{"formula": "ZnO", "sg": "Pm-3n", "xc": "hybrid DFT (HSE06)", "calculated least direct gap [eV]": 2.68, "density [g/cm³]": 4.62, "expt.": "ZnO (P63mc): density 5.66 g/cm³ (300 K); ZnO (wurtzite, P63mc): band gap 3.2 eV"}
{"formula": "MoTiCrO8", "sg": "P21/m", "xc": "hybrid DFT (HSE06)", "calculated least direct gap [eV]": 3.10, "calculated band gap with spin-orbit coupling [eV]": 3.09}
{"formula": "La2Zn2O5", "sg": "Pnma", "xc": "r2SCAN+U", "calculated least direct gap [eV]": 2.27}
{"formula": "GeNb2Te4", "sg": "P-1", "xc": "hybrid DFT (HSE06)", "calculated least direct gap [eV]": 0.49, "calculated band gap with spin-orbit coupling [eV]": 0.22}
{"formula": "CaO2", "sg": "Pa-3", "xc": "hybrid DFT (HSE06)", "calculated least direct gap [eV]": 5.73}
{"formula": "Sr16AuZr7O32", "sg": "P1", "xc": "r2SCAN0", "calculated least direct gap [eV]": 4.29, "density [g/cm³]": 5.32, "energy above competing phases [meV/atom]": 90}
{"formula": "Ga2Ca8As2Se7", "sg": "P-3m1", "xc": "r2SCAN+rVV10", "calculated least direct gap [eV]": 0.78}
{"formula": "Ag4PbMg7Ga4Se16", "sg": "P1", "xc": "HSEsol", "calculated least direct gap [eV]": 1.84, "calculated band gap with spin-orbit coupling [eV]": 1.37, "density [g/cm³]": 4.80, "energy above competing phases [meV/atom]": 66}